Calculated properties

At the r²SCAN level, rhombohedral Nb<sub>2</sub>Ru<sub>3</sub>Ge<sub>2</sub> in #160 (remark: signs depend on the cell's orientation) shows a piezoelectric polarisation per unit strain, e<sub>15</sub> of -0.14 C m⁻², a piezoelectric polarisation per unit strain, e<sub>22</sub> of 0.51 C m⁻², a piezoelectric polarisation per unit strain, e<sub>31</sub> of 0.01 C m⁻² and a piezoelectric polarisation per unit strain, e<sub>33</sub> of 0.37 C m⁻².

According to r2SCAN with spin–orbit coupling, hexagonal YbZnSn in #186 (remark: The undoped crystal's own electrons and holes change the coefficient by 10 μV/K or more up to 10²¹ per cm³ at 300 K, up to 10²¹ at 600 K and up to 10²¹ at 900 K, and the second set's often at heavier doping and lower temperature too. Those values, of which some even have their sign reversed, hang on the overlap, and on giving electrons and holes the same relaxation time. r2SCAN can close a real gap) has an undoped thermopower at 300 K with ∇T along a of -60 μV K⁻¹, an undoped thermopower at 600 K with ∇T along a of -69 μV K⁻¹, an undoped thermopower at 900 K with ∇T along a of -68 μV K⁻¹, a c-axis Seebeck coefficient α<sub>c</sub> (undoped, T = 300 K) of -42 μV K⁻¹, a c-axis Seebeck coefficient α<sub>c</sub> (undoped, T = 600 K) of -56 μV K⁻¹ and a c-axis Seebeck coefficient α<sub>c</sub> (undoped, T = 900 K) of -61 μV K⁻¹.

At the r2SCAN+rVV10 and PBEsol+U level, tetragonal CsMnSb in #129 shows a static dielectric constant ε<sub>0</sub> of 11.6.

At the r²SCAN level, trigonal Pd<sub>2</sub>ZrO<sub>6</sub> in #162 shows a first moment of the normalized palladium partial phonon density of states of 274 cm^-1, a first moment of the normalized zirconium partial phonon density of states of 192 cm^-1 and a first moment of the normalized oxygen partial phonon density of states of 465 cm^-1.

According to r2SCAN+U+rVV10, monoclinic NH<sub>4</sub>Fe(HCO<sub>2</sub>)Cl<sub>2</sub> in #15 (remark: has imaginary modes) has a highest lattice vibrational frequency of 3413 cm^-1 and a maximum longitudinal phonon frequency at the Gamma point of 3413 cm^-1.

At the r2SCAN with spin–orbit coupling level, valence-band holes in elpasolite (dipotassium sodium aluminum hexafluoride) (remark: The holes are so heavy that they may hop rather than move in bands, which the calculation assumes) shows a Seebeck coefficient (1e+18 cm⁻³ doping, 300 K) of 829 μV K⁻¹, a Seebeck coefficient (1e+19 cm⁻³ doping, 300 K) of 631 μV K⁻¹, a Seebeck coefficient (1e+20 cm⁻³ doping, 300 K) of 432 μV K⁻¹ and a Seebeck coefficient (1e+21 cm⁻³ doping, 300 K) of 235 μV K⁻¹.

According to r2SCAN+U and HSE06, monoclinic SrCaMnGaO<sub>5</sub> in #5 (remark: signs depend on the cell's orientation) has a piezoelectric polarisation per unit strain, e<sub>34</sub> of -0.04 C m⁻² and a piezoelectric polarisation per unit strain, e<sub>36</sub> of -0.09 C m⁻².

According to r2SCAN and r2SCAN+rVV10, monoclinic GeSeS in #14 has a highest polar LO phonon frequency of 405 cm^-1.

At the r2SCAN+rVV10 level, Ba₃FeUS₆ in R-3c, No. 167 (absolute temperature 600 K) shows a force from third-order IFCs as % of that from second-order IFCs at classical thermal displacements of 27, a Γ<sub>4ph</sub> as a percentage of Γ<sub>total</sub> for heat-carrying phonons of 8 and a tunnelling contribution as a percentage of thermal conductivity of 27.

According to r²SCAN, B20 iron monogermanide in #198 (T/K = 600) has a median free path of the heat carriers of 12 nm, a median group velocity of heat-carrying phonons of 2.7 km s⁻¹ and a τ<sub>median</sub> of heat-conducting phonons of 3.4 ps.

At the r2SCAN+rVV10 and HSE06 level, monoclinic Yb(OH)<sub>2</sub>Cl in #11 shows a position of the strongest infrared absorption band of 3681 cm^-1, a band strength A of the most intense IR absorption of 998 km/mol, a sum of IR intensities of 3191 km/mol and a highest polar LO phonon frequency of 3712 cm^-1.

According to r2SCAN+rVV10, SnHgCu₂Te₂S₂ in Fmm2, #42 (absolute temperature 300 K) has a κ<sub>L</sub> of 1.0 W/(m K), a phonon thermal conductivity of the isotopically pure crystal of 1.0 W/(m K), a lattice thermal conductivity at a crystallite size of 100 nm of 0.76 W/(m K), a lattice thermal diffusivity α<sub>L</sub> of 0.66 mm²/s, a volumetric heat capacity at constant volume of 1.56 MJ/(m³ K) and an anharmonic phonon line width in % of frequency (heat-capacity-weighted average) of 4.6.